Simulation summary

## ZnSe (space group F-43m), Cd_Zn at the (111) intrinsic stacking fault, q = 0
PBEsol on r2SCAN geometries results
remark: not checked against measurements
segregation energy at the site closest to the fault plane (negative = bound): -0.020 eV

## SiC (space group F-43m), As_C at the (111) extrinsic stacking fault, q = +1
HSE06 on r2SCAN geometries results
remark: not checked against measurements
dopant segregation energy at the site closest to the fault plane, taken from the side of the polar fault with the lower dopant energy, negative values meaning segregation is favored: 0.076 eV
dopant segregation energy at the most favorable site near the fault, taken from the side of the polar fault with the lower dopant energy, negative values meaning segregation is favored: 0.021 eV

## InP (space group F-43m), Ga substituting for In at the (111) coherent twin boundary, ortho-twin, in the 0 charge state
HSE06 on r2SCAN geometries (VASP) results
remark: not checked against measurements
segregation energy at the site closest to the fault plane (negative = bound): 0.016 eV
minimum segregation energy among sites near the fault, negative if attractive: 0.001 eV

## Cu (space group Fm-3m), Ir replacing Cu at the peak of the γ-surface path for a 1/6[11-2] displacement on (111)
r2SCAN results
remark: not checked against measurements
segregation energy at the site closest to the fault plane (negative = bound): 0.007 eV
minimum segregation energy among sites near the fault, negative if attractive: -0.009 eV
change in fault energy per 1% of sites, estimated for a dilute random solid solution: 0.7 mJ/m²

## GaP (space group F-43m), interstitial He at the intrinsic stacking fault on (111), charge 0
PBEsol on rescaled r2SCAN geometries (VASP) results
remark: not checked against measurements
E_seg at the most favorable fault site, negative for attraction to the fault: -0.206 eV

## W (space group Im-3m), Sc replacing W at the peak of the γ-surface path for a 1/2[1-11] displacement on (110)
PBEsol on r2SCAN geometries results
remark: not checked against measurements
segregation energy at the site closest to the fault plane (negative = bound): -0.193 eV

## InN (space group P63mc), Al substituting for In at the I2 intrinsic stacking fault on (0001), q = 0
PBEsol on r2SCAN geometries results
remark: not checked against measurements
segregation energy at the site closest to the fault plane (negative = bound): 0.024 eV
minimum segregation energy among sites near the fault, negative if attractive: 0.001 eV

## Ge (space group Fd-3m), Sb substituting for Ge at the (111) coherent twin boundary, q = +1
r2SCAN (VASP) results
remark: not checked against measurements
segregation energy at the site closest to the fault plane (negative = bound): -0.054 eV